Sc2GeSnO7 in Cm by r2SCAN (remark: doubtful) -> hole effective mass (harmonic mean over directions) 2.263 m0
HfZrO4 in P-4m2, +1.2% uniaxial strain along [001] by PET-MAD-S 1.6 (machine-learned potential) -> strain-induced change in total energy 1.465 meV atom⁻¹, uniaxial stress (+ tensile, − compressive) 3.406 GPa
Au9InSnSb in P4mm by PBEsol -> density of states within about 0.4 eV of the Fermi energy 0.339 states/eV per atom
LaDyAl2O6 in R32 by SevenNet-0 (machine-learned potential) -> ΔEf -3.33 eV per atom
Sn3PbSe4 in Pm-3m by PBEsol -> computed bandgap 0.00 eV
Sn2Si3CGe4 in Imm2 by vdW-DF -> density of states within about 0.2 eV of the Fermi energy 0.105 states/eV per atom
SrGeP2 in P3m1 by PET-OMat-S (machine-learned potential) -> ΔEf -0.16 eV per atom
TiMoCN in P3m1, +1% uniaxial strain along [0001] by PBEsol -> computed bandgap 0.00 eV
2H-Si0.5Ge0.5, uniaxial [11-20] strain of +2.4% by PBEsol -> average lateral strain -0.453 %
Pb5CdTe6 in C2/m, uniaxial [100] strain of -2% by PBEsol -> strain-induced change in total energy 1.691 meV atom⁻¹, uniaxial stress (+ tensile, − compressive) -0.831 GPa
PtIr2NiSi4 in Pm by PBE -> density of states within about 0.2 eV of the Fermi energy 0.197 states/eV per atom
body-centered cubic niobium by LDA -> density of states within about 0.2 eV of the Fermi energy 1.472 states/eV per atom, mean Fermi speed 5.762 10⁵ m/s
ordered Ta0.75Nb0.25C in Pmmm, uniaxial [001] strain of -0.75% by PBE -> mean atomic volume 11.2 Å3/atom
wurtzite-derived zinc silicon nitride, biaxially strained by +1% in the (010) plane by PBE -> longest N–X distance (X = first-shell neighbor) 1.771 Å, εzz (z normal to the (010) plane) -0.651 %
BaSrNCl in R3m by PBEsol -> computed bandgap 1.46 eV
MoFeB in Fmmm, biaxially strained by +3% in the (001) plane by PBE -> longest Fe–X distance (X = first-shell neighbor) 2.986 Å, εzz (z normal to the (001) plane) -2.100 %
B5P3Sb2 in R3m by PBEsol -> computed smallest direct gap 1.328 eV
Pt2AgCu3 in Pm by PBE -> mean atomic volume 14.4 Å3/atom
ordered W0.5Mo0.5O3 in P4cc, (001) biaxial strain, ε∥ = +1%, ε⊥ = 0 by PBEsol -> strain-induced change in total energy 0.523 meV atom⁻¹, average in-plane stress (tensile positive) 1.369 GPa
GaAl2BN4 in I-4 by PET-OMat-S (machine-learned potential) -> mean atomic volume 9.6 Å3/atom
RuNiAg2 in P4/mmm by PBEsol -> magnetic moment per atom 0.00 μB/atom
Ga3As2Sb in Cm, uniaxial [001] strain of -0.8% by PBE -> mean atomic volume 25.8 Å3/atom
CoClBr, sheet by r2SCAN -> magnetic moment per atom 1.00 μB/atom
SnHfO4 in P-421m by r2SCAN -> hole effective mass (harmonic mean over directions) 1.705 m0